Calculations on AsNbO4 (P-1, no. 2) with r2SCAN+rVV10 yield a ratio of bulk to shear moduli (K/G) of 1.53, a longitudinal sound velocity of 4.46 km/s, a sound velocity vT (shear mode) of 2.63 km/s, a vm of 2.92 km/s, a TD of 364 K and a lower limit of lattice thermal conductivity of 0.95 W/m-K.
With r2SCAN meta-GGA, we obtain for Au8Mg2Ni (Immm, no. 71) an interband part of Im ε(ω) at a photon energy of 0.5 eV of 106, an interband part of Im ε(ω) at a photon energy of 0.75 eV of 60, an interband part of Im ε(ω) at a photon energy of 1 eV of 46, an interband part of Im ε(ω) at a photon energy of 1.25 eV of 35, an interband part of Im ε(ω) at a photon energy of 1.5 eV of 30 and an interband part of Im ε(ω) at a photon energy of 2 eV of 18.
Calculations on Mg4Pd3Ga (P4/mmm) with r2SCAN meta-GGA yield an abs. cross section per particle volume (small sphere in water, 400–700 nm) of 21 μm²/μm³ and an abs. cross section per particle volume (small sphere in water, 700–1350 nm) of 2.5 μm²/μm³.
Calculations on BaGa2Sn4 (Cmmm, no. 65) with r2SCAN meta-GGA yield an interband part of Im ε(ω) at a photon energy of 3 eV of 13 and an interband part of Im ε(ω) at a photon energy of 5 eV of 4.5.
With r2SCAN shifted to the HSE06 gap, we obtain for As2Mg4O (I4/mmm, no. 139) a refractive index at 589 nm (E ⊥ c) of 3.11 and a refractive index at 589 nm for light polarized along c of 3.12.
With r2SCAN meta-GGA, we obtain for η-CNi3W3 a principal component of the electric field gradient at the tungsten site of 25.1 ×10²¹ V/m², an EFG asymmetry parameter η at the W site of 0.45 and a principal component of the electric field gradient at the carbon site of -0.04 ×10²¹ V/m².
With r2SCAN meta-GGA, we obtain for TaNbMo2 (P4/mmm) a calculated band gap in the presence of spin-orbit coupling of 0.00 eV.
With r2SCAN meta-GGA, we obtain for AlPd3Y2 (P6_3/mmc, no. 194) a principal component of the electric field gradient at the aluminum site of -0.53 ×10²¹ V/m², an EFG asymmetry parameter η at the Al site of 0.00, an absolute value of eQV_zz/h at the aluminum nucleus of 1.90 MHz and a position of the highest-frequency peak in the aluminum NQR spectrum of 0.569 MHz.